First-principles data

Calculations on TiSe2S [P21/m] with HSE06 yield a calculated least direct gap of 0.75 eV. Calculations on TlBSe3 [Cc] with HSEsol yield a calculated least direct gap of 2.13 eV, a density of 6.30 g/cm³ and an energy above competing phases of 1 meV/atom. Calculations on BaSr2Ta2O8 [R-3m] with HSE06 yield a calculated least direct gap of 5.86 eV, a density of 6.29 g/cm³ and an energy above competing phases of 79 meV/atom. Calculations on lead metasilicate [Pcca] with HSE06 yield a calculated least direct gap of 4.51 eV. With HSE06+D3, we obtain for bismuth orthoborate [R-3c] a calculated least direct gap of 4.50 eV, a calculated band gap with spin-orbit coupling of 3.02 eV, a density of 6.95 g/cm³ and an energy above competing phases of 33 meV/atom. With HSE06, we obtain for Cs2AgBSe4 [P-1] a calculated least direct gap of 2.26 eV. With HSEsol, we obtain for Rb2PdAs2 [Cmcm] a calculated least direct gap of 1.77 eV, a density of 4.72 g/cm³ and an energy above competing phases of -92 meV/atom. With r²SCAN, we obtain for LiScSe2 [R-3m] a calculated least direct gap of 2.27 eV. Calculations on LiMgF3 [C2/m] with r2SCAN0 yield a calculated least direct gap of 11.32 eV, a density of 2.84 g/cm³ and an energy above competing phases of 59 meV/atom. With r²SCAN, we obtain for MgP2 [Pna21] a calculated least direct gap of 1.79 eV. With HSE06, we obtain for BaPbGa2S6 [P1] a calculated least direct gap of 2.23 eV. With HSEsol, we obtain for LiLuO2 [I41/amd] a calculated least direct gap of 5.83 eV and a density of 7.61 g/cm³. Calculations on Tl4SnSe2S2 [P-1] with r²SCAN yield a calculated least direct gap of 1.75 eV. Calculations on RbCuF4 [Cmcm] with r²SCAN yield a calculated least direct gap of 1.10 eV. Calculations on RbNaCdSe2 [Cccm] with HSE06 yield a calculated least direct gap of 2.34 eV. Calculations on RaLuCuSe3 [Cmcm] with r²SCAN yield a calculated least direct gap of 1.46 eV. Calculations on Ag3Au5S4 [P-1] with HSE06 yield a calculated least direct gap of 2.28 eV. Calculations on Li2BeTeBr2 [P3m1] with HSE06 yield a calculated least direct gap of 3.22 eV. With r2SCAN+rVV10, we obtain for NpTiO5 [P2221] a calculated least direct gap of 0.50 eV. With HSE06, we obtain for Zn2ThSe4 [Cccm] a calculated least direct gap of 2.23 eV. Calculations on CrGeTe3 [R-3] with HSE06 yield a calculated least direct gap of 1.34 eV. With HSE06, we obtain for BPS3 [P212121] a calculated least direct gap of 3.52 eV. Calculations on thallium bismuth sulfide [R-3m] with HSE06 yield a calculated least direct gap of 0.83 eV. As measured, it has a band gap of 0.4 eV. Calculations on CuNiO(SO4) [C2/c] with r2SCANh yield a calculated least direct gap of 2.76 eV and a density of 4.52 g/cm³.